First-principles data

gallium arsenide (F-43m, cubic), carbon on the gallium sublattice at the Ga-core 30° Shockley partial dislocation, Burgers vector 1/6⟨112⟩, line along ⟨110⟩, glide plane (111), core structure: glide set, with its core atoms paired along the line, one defect per 16.0 Å of line by r2SCAN (remark: not checked against measurements; includes the potential of a charged line, which depends on the cell) -> charge transition level ε(+1/0) at the dislocation core, relative to the bulk VBM 0.73 eV
silicon (Fd-3m, cubic), Fe_Si at a Lomer edge dislocation, Burgers vector 1/2⟨110⟩, line along ⟨110⟩, glide plane (001), core structure: 5/7 ring, one defect per 15.4 Å of line by r2SCAN (remark: not checked against measurements; the crystal between the cell's cores is strongly sheared) -> charge transition level ε(0/-1) at the dislocation core, relative to the bulk VBM 0.40 eV, Fermi level above the bulk VBM at which the defect in the bulk changes between charge states +1 and 0 0.07 eV, Fermi level above the bulk VBM at which the defect in the bulk changes between charge states 0 and -1 0.34 eV